barium hydride iodide (space group P4/nmm), in the unit cell of BaFI by HSE06@PBE → calculated band gap 3.43 eV
beta-MgPd$_3$ by PET-OMAD-S (machine-learned potential) (remark: without LO-TO splitting) → maximum zone-center phonon frequency (no LO-TO splitting) 261 cm⁻¹
B2 cobalt aluminide (space group Pm$\bar{3}$m), uniaxial [110] strain of +1.5% by r2SCAN → volume per atom 11.4 Å3/atom
rocksalt hafnium carbide (space group Fm$\bar{3}$m) by PBEsol → ħω_p (directional average) 3.556 eV, direction-averaged ρλ 26.94 10⁻¹⁶ Ω m², VRH Poisson's ratio 0.194, polycrystalline P-wave velocity 6.248 km/s, transverse wave speed c$_T$ in a polycrystalline solid 3.852 km/s, Debye temperature Θ$_D$ from the average sound velocity 549.3 K [lab value: Poisson's ratio 0.18 (cubic), Debye temperature 552 K (NaCl type, from elastic constants)]
ordered Ti$_{0.75}$Zr$_{0.25}$N (space group P$\bar{6}$m2) by PBEsol → electron-phonon resistivity at 300 K 20.2 micro-ohm cm
AuCu3-type ScIn$_3$ (space group Pm$\bar{3}$m) by PBEsol → polycrystalline P-wave velocity 3.732 km/s, transverse wave speed c$_T$ in a polycrystalline solid 1.925 km/s, Debye temperature Θ$_D$ from the average sound velocity 228.7 K
MoTaC$_2$ (space group R3m) by PBEsol → Debye temperature Θ$_D$ from the average sound velocity 325.3 K
ordered Ta$_{0.5}$Nb$_{0.5}$N (space group P4/mmm) by vdW-DF-cx → DOS within ~0.2 eV of E$_F$ 0.473 states/eV per atom
ZrNi$_2$Ga (space group Fm$\bar{3}$m), in the unit cell of TiNi$_2$Ga by LDA → net magnetic moment μ 0.00 μ_B/atom
alpha-lithium aluminum oxide (space group R$\bar{3}$m), [0001], [1$\bar{1}$00] shear strain component = +2.25% by rigid-ion Morse (force field) → E$_{strained}$ − E$_{unstrained}$ 0.994 meV/atom, tangential stress 1.805 GPa
LiTlGe (space group F$\bar{4}$3m) by PBEsol → DOS within ~0.2 eV of E$_F$ 0.125 states/eV per atom
lithium iodate (space group P6$_3$) by PBE → calculated minimum direct band gap 3.747 eV
lanthanum monotelluride (space group Fm$\bar{3}$m), in the unit cell of InTe by LDA → calculated band gap 0.00 eV [lab value: unstrained LaTe (NaCl type, Fm-3m): band gap 0 eV (a metal, no gap)]
A15 V$_3$Sn by PBEsol → theoretical density 7.664 g/cm3, average nearest-neighbour interatomic distance 2.522 Å, cell parameter a 4.900 Å, average Sn-site bond length (12 nearest neighbors) 2.739 Å [lab value: a = 4.96 Å (beta-W type, polycrystal, X-ray diffraction)]
rocksalt scandium antimonide, at 1.5 GPa by PBEsol → dimensionless electron–phonon coupling λ$_{el}$-ph 0.116, electron MFP at 300 K 26.20 nm
zinc-blende BeS (space group F-43m), +3% uniaxial strain along [111], other dimensions held by PET-OMAD-S (machine-learned potential) → E$_{strained}$ − E$_{unstrained}$ 7.414 meV/atom, uniaxial stress (+ tensile, − compressive) 5.518 GPa